Formula, Theory, Remark, Thermochemical threshold at 0 K [eV]
gas-phase dissociative electron attachment e⁻ + SbEtCl2 → SbCl2 + C2H5⁻, CCSD(T)//ωB97X-D3(BJ), not checked against measurements, 2.65
electron-impact dissociative attachment of Te(CF3)Cl gas forming Te(CF3) and Cl⁻, PBE0-D3(BJ)//ωB97X-D3(BJ), not checked against measurements, -0.93
Al⁻ formation from gaseous Al(OAc) by electron attachment with loss of neutral OAc, CCSD(T)//ωB97X-D3(BJ), not checked against measurements, 5.00
gas-phase dissociative ionization e⁻ + SiCl4(PMe3) → SiCl3(PMe3)⁺ + Cl + 2 e⁻, B2GP-PLYP-D3(BJ)//ωB97X-D3(BJ), not checked against measurements, 8.88